{"formula": "gas-phase reaction e + SbCl₄ → SbCl₃ + Cl⁺ + 2e", "xc": "B2GP-PLYP-D3(BJ)//ωB97X-D3(BJ)", "remark": "not checked against measurements", "thermochemical threshold energy at 0 K [eV]": 13.75}
{"formula": "reaction MoH(CO)₂(g) + e⁻ → MoH(CO)⁺(g) + CO(g) + 2e⁻", "xc": "PBE0-D3(BJ)//ωB97X-D3(BJ)", "remark": "not checked against measurements", "thermochemical threshold energy at 0 K [eV]": 9.01}
{"formula": "electron-impact ion-pair formation from gas-phase Cl₂O giving ClO⁺ and Cl⁻", "xc": "CCSD(T)//ωB97X-D3(BJ)", "remark": "not checked against measurements", "thermochemical threshold energy at 0 K [eV]": 8.71}
{"formula": "gas-phase ion-pair formation e⁻ + CF3C≡CH → CF2CCH⁺ + F⁻ + e⁻", "case": "parent molecule: 3,3,3-trifluoropropyne", "xc": "B2GP-PLYP-D3(BJ)//ωB97X-D3(BJ)", "remark": "not checked against measurements", "thermochemical threshold energy at 0 K [eV]": 9.68}
{"formula": "reaction GaCl₂(OSiH₃)(g) + e⁻ → GaCl₂⁺(g) + SiH₃O(g) + 2e⁻", "xc": "ωB97M-V//ωB97X-D3(BJ)", "remark": "not checked against measurements", "thermochemical threshold energy at 0 K [eV]": 12.47}
{"formula": "gas-phase dissociative attachment of an electron to [CuH]2 (ionic fragment: CuH⁻, neutral fragment: CuH)", "xc": "CCSD(T)//ωB97X-D3(BJ)", "remark": "not checked against measurements", "thermochemical threshold energy at 0 K [eV]": 0.98}
{"formula": "the gas-phase ion-pair formation e⁻ + Y(OMe) → Y⁺ + OCH3⁻ + e⁻", "xc": "r²SCAN-D4//ωB97X-D3(BJ)", "remark": "not checked against measurements; a ground state's spin is unsure", "thermochemical threshold energy at 0 K [eV]": 9.53}
{"formula": "gas-phase dissociative electron attachment e⁻ + WCp2H2 → WCpH2⁻ + Cp", "xc": "B2GP-PLYP-D3(BJ)//ωB97X-D3(BJ)", "remark": "not checked against measurements", "thermochemical threshold energy at 0 K [eV]": 4.99}
{"formula": "gas-phase reaction e + RhH₂Cl → RhHCl + H⁺ + 2e", "xc": "ωB97M-V//ωB97X-D3(BJ)", "remark": "not checked against measurements; a species has a lower, rearranged form", "thermochemical threshold energy at 0 K [eV]": 16.10}
{"formula": "reaction BCl(OH)(g) + e⁻ → B(OH)⁺(g) + Cl(g) + 2e⁻", "xc": "PBE0-D3(BJ)//ωB97X-D3(BJ)", "remark": "not checked against measurements", "thermochemical threshold energy at 0 K [eV]": 12.89}
{"formula": "ionizing electron collision that splits a free ZrO molecule to give O + Zr⁺ + 2e", "xc": "CCSD(T)//ωB97X-D3(BJ)", "remark": "not checked against measurements; a large triples correction; a ground state's spin is unsure; an atom's spin-orbit lowering may be too small", "thermochemical threshold energy at 0 K [eV]": 14.46}
{"formula": "reaction TiCl(OH)(g) + e⁻ → Ti(OH)⁺(g) + Cl(g) + 2e⁻", "xc": "PBE0-D3(BJ)//ωB97X-D3(BJ)", "remark": "not checked against measurements; an electronic state is unsure", "thermochemical threshold energy at 0 K [eV]": 11.55}
{"formula": "gas-phase dissociative ionization e⁻ + ZnMe(Me-amd) → Zn(Me-amd) + CH3⁺ + 2 e⁻", "case": "Me-amd: N,N'-dimethylacetamidinato", "xc": "ωB97M-V//ωB97X-D3(BJ)", "remark": "not checked against measurements", "thermochemical threshold energy at 0 K [eV]": 12.92}
{"formula": "the gas-phase dissociative electron attachment e⁻ + OsO2Cl2 → OsO2Cl + Cl⁻", "xc": "B2GP-PLYP-D3(BJ)//ωB97X-D3(BJ)", "remark": "not checked against measurements", "thermochemical threshold energy at 0 K [eV]": -0.94}
{"formula": "gas-phase dissociative electron attachment e⁻ + SiH2Me2 → SiHMe2 + H⁻", "xc": "ωB97M-V//ωB97X-D3(BJ)", "remark": "not checked against measurements", "thermochemical threshold energy at 0 K [eV]": 3.25}
{"formula": "gas-phase dissociative electron attachment e⁻ + GeMe3(dmae) → GeMe2(dmae) + CH3⁻", "case": "dmae: 2-dimethylaminoethoxo", "xc": "B2GP-PLYP-D3(BJ)//ωB97X-D3(BJ)", "remark": "not checked against measurements", "thermochemical threshold energy at 0 K [eV]": 3.32}
{"formula": "gas-phase dissociative ionization e⁻ + Ru(NMe2) → Ru⁺ + NMe2 + 2 e⁻", "xc": "CCSD(T)//ωB97X-D3(BJ)", "remark": "not checked against measurements; an atom's spin-orbit lowering may be too small", "thermochemical threshold energy at 0 K [eV]": 9.51}
{"formula": "gas-phase dissociative electron attachment e⁻ + AlMe2(SiCl3) → AlMe2⁻ + SiCl3", "xc": "CCSD(T)//ωB97X-D3(BJ)", "remark": "not checked against measurements", "thermochemical threshold energy at 0 K [eV]": 2.26}
{"formula": "the gas-phase dissociative ionization e⁻ + HfMeCl2 → HfMeCl + Cl⁺ + 2 e⁻", "xc": "r²SCAN-D4//ωB97X-D3(BJ)", "remark": "not checked against measurements", "thermochemical threshold energy at 0 K [eV]": 18.52}
{"formula": "gas-phase dissociative ionization e⁻ + SiF3(OPh) → SiF3 + OPh⁺ + 2 e⁻", "xc": "r²SCAN-D4//ωB97X-D3(BJ)", "remark": "not checked against measurements", "thermochemical threshold energy at 0 K [eV]": 13.03}
{"formula": "gas-phase dissociative electron attachment e⁻ + GeF4(OMe2) → GeF3(OMe2) + F⁻", "xc": "r²SCAN-D4//ωB97X-D3(BJ)", "remark": "not checked against measurements", "thermochemical threshold energy at 0 K [eV]": 1.86}
{"formula": "the gas-phase dissociative electron attachment e⁻ + CHFBrI → CFBrI⁻ + H", "xc": "ωB97M-V//ωB97X-D3(BJ)", "remark": "not checked against measurements", "thermochemical threshold energy at 0 K [eV]": 1.65}
{"formula": "electron-impact ion-pair formation from gas-phase TiCl₃I giving TiCl₃⁺ and I⁻", "xc": "ωB97M-V//ωB97X-D3(BJ)", "remark": "not checked against measurements", "thermochemical threshold energy at 0 K [eV]": 8.27}
{"formula": "electron-impact ion-pair formation from gas-phase AlOCl₂ giving AlCl₂⁺ and O⁻", "xc": "CCSD(T)//ωB97X-D3(BJ)", "remark": "not checked against measurements", "thermochemical threshold energy at 0 K [eV]": 10.98}